First-principles data

Within SevenNet-l3i5 (machine-learned potential), Ta_Hf in TlCuHfS3 (Cmcm) (substitution level 1/6) is found to have an energy of substitution of 1.92 eV. Neutral V_Ca in Ca2ScRh7P3 (I-4m2) (simulation box of 26 atoms) was studied in PBEsol, where its mean density of states in a window of roughly ±0.4 eV centred on EF equals 0.681 states/eV per atom. Within r²SCAN, the (100) surface of CoNi2Si6 (C2/m) (7.6 Å film) is found to have a surface energy γ of 1.56 J/m2. Within r2SCAN+rVV10, Ru_Fe in L12 Ni3Fe (substitution level 1/8) is found to have an energy of substitution of 0.95 eV. Within PBEsol, the (11-20) facet of lithium hexafluoroplumbate (P-31m) (10.1 Å thin film) is found to have an ionisation energy of 7.80 eV. ScVSb (Pnma) was studied in r²SCAN, where its average volume per atom equals 19.4 Å^3/atom. Sr2Pt2GaAl (Ibam) was studied in HSE06 (remark: doubtful: it includes the strain energy of another functional's geometry), where its formation energy from the elements equals -0.90 eV atom⁻¹. The (1 1 0) facet of HfPd4Zn5 (P4/mmm) (6.5 Å thin film) was studied in r²SCAN, where its average distance from each atom to its closest neighbor equals 2.594 Å, its geometric slab thickness excluding atomic radii equals 4.481 Å and its minimum distance between any two atoms equals 2.509 Å.